DFT results

vacancy-ordered double perovskite cesium tellurium bromide, neutral missing Te atom (V_Te), 36-atom host supercell, chemical potentials taken from the elemental phases by DFT (PBEsol) => ΔE_f 3.53 eV
Hf3S2SeTe3 (space group P31m, #157), neutral antisite Se on the Te sublattice (Se_Te), 27-atom host supercell, chemical potentials taken from the elemental phases by r2SCAN+D3(BJ) => ΔE_f -0.86 eV
Zr4P3S (space group R-3m), neutral S vacancy, 32-atom cell, from the pure elements by r2SCAN+SOC (remark: doubtful: it includes the strain energy of another functional's geometry) => ΔE_f 3.21 eV
Ca2Pt4Al3Si (space group P-4m2, #115), neutral antisite Ca on the Pt sublattice (Ca_Pt) (site 1 of 3), 30-atom host supercell, chemical potentials taken from the elemental phases by TM (remark: doubtful: it includes the strain energy of another functional's geometry) => ΔE_f 2.87 eV
RuPt4NiGe4 (space group Amm2, #38), neutral missing Ge atom (V_Ge) (next to 2 Ni, 4 Pt and 2 Ru), 30-atom host supercell, chemical potentials taken from the elemental phases by DFT (PBEsol) => ΔE_f 2.34 eV
CsRbK2Cl4 (space group P2/m, #10), neutral missing Rb atom (V_Rb), 32-atom host supercell, chemical potentials taken from the elemental phases by DFT (PBEsol) => ΔE_f 5.13 eV
Ga9NAs8 (space group P31m, #157), neutral missing Ga atom (V_Ga) (site 4 of 4), 36-atom host supercell, chemical potentials taken from the elemental phases by MS-PBEl (remark: doubtful: it includes the strain energy of another functional's geometry) => ΔE_f 2.78 eV
Cd2P2O7 (space group P-1), neutral P vacancy (site 2 of 2), 44-atom cell, from the pure elements by HSE06 hybrid DFT => ΔE_f 11.54 eV
Ba2CuWO6 (space group I4/mmm), neutral Ba vacancy, 30-atom cell, from the pure elements by DFT (PBEsol) (remark: doubtful) => ΔE_f 8.11 eV
CaYZn4 (space group Immm), neutral Y vacancy, 24-atom cell, from the pure elements by HSE06 hybrid DFT (remark: doubtful: it includes the strain energy of another functional's geometry) => ΔE_f 3.07 eV
ordered Cd0.25Zn0.75Te (space group R3m, #160), neutral Cu interstitial defect (Cu_i), 32-atom host supercell, chemical potentials taken from the elemental phases by DFT (PBEsol) => ΔE_f 1.89 eV
B2 CaPd, neutral O interstitial defect (O_i), Ca-rich limit, 32-atom supercell by SevenNet-l3i5 (machine-learned potential) => ΔE_f -2.95 eV
In2Ga2SnO8 (space group C2/m, #12), neutral antisite Sn on the Ga sublattice (Sn_Ga), 39-atom host supercell, chemical potentials taken from the elemental phases by MACE-MPA-0 (machine-learned potential) (remark: doubtful: it relaxed to a cell whose proportions differ from the given one's by over 8%) => ΔE_f 0.21 eV
HfPt4Se10 (space group P-3m1, #164), neutral Se self-interstitial (Se_i), 45-atom host supercell, chemical potentials taken from the elemental phases by rev-vdW-DF2 (remark: doubtful: it includes the strain energy of another functional's geometry) => ΔE_f 1.63 eV
AgPbBr3 (space group Pm, #6), neutral missing Br atom (V_Br) (site 1 of 3), 35-atom host supercell, chemical potentials taken from the elemental phases by r2SCAN meta-GGA => ΔE_f 2.93 eV
Zn6SSe2Te3 (space group Pm, #6), neutral missing Se atom (V_Se) (site 1 of 2), 24-atom host supercell, chemical potentials taken from the elemental phases by DFT-LDA (remark: doubtful: it includes the strain energy of another functional's geometry) => ΔE_f 3.64 eV
In8P3As2Sb3 (space group Cm, #8), neutral missing In atom (V_In) (site 8 of 8), 48-atom host supercell, chemical potentials taken from the elemental phases by AM05 (remark: doubtful: it includes the strain energy of another functional's geometry) => ΔE_f 3.07 eV
MnCo2Ga4 (space group P4/mmm, #123), neutral B interstitial defect (B_i), 28-atom host supercell, chemical potentials taken from the elemental phases by SevenNet-l3i5 (machine-learned potential) => ΔE_f 1.15 eV
RhCu (space group P4/nmm, #129), neutral antisite Cu on the Rh sublattice (Cu_Rh), Rh-rich limit, 32-atom supercell by rev-vdW-DF2 (remark: doubtful: it includes the strain energy of another functional's geometry) => ΔE_f -0.02 eV
Nb4VN5 (space group P-6m2), neutral N vacancy (site 1 of 3), 40-atom cell, from the pure elements by DFT (PBEsol) => ΔE_f 4.63 eV
Ru7IrSi8 (space group Fmmm, #69), neutral missing Ru atom (V_Ru) (site 2 of 3), 32-atom host supercell, chemical potentials taken from the elemental phases by DFT (PBEsol) => ΔE_f 1.74 eV
SrMg6La5 (space group C2/m, #12), neutral antisite Mg on the La sublattice (Mg_La) (site 3 of 3), 24-atom host supercell, chemical potentials taken from the elemental phases by DFT (PBEsol) => ΔE_f 0.53 eV
RuNiAl12 (space group Amm2, #38), neutral missing Al atom (V_Al) (next to 10 Al and 1 Ru), 42-atom host supercell, chemical potentials taken from the elemental phases by HSE06 hybrid DFT (remark: doubtful: it includes the strain energy of another functional's geometry) => ΔE_f -0.22 eV
MnRh3Ga2 (space group P-3m1, #164), neutral missing Ga atom (V_Ga), 36-atom host supercell, chemical potentials taken from the elemental phases by DFT (PBEsol) => ΔE_f 3.21 eV